First-principles data

We ran LDA on Nb4MnFe3 in Im-3m (remark: doubtful: it includes the strain energy of another functional's geometry) and found that its formation energy referenced to the Pm-3m phases of NbMn and NbFe is 2.028 meV atom⁻¹.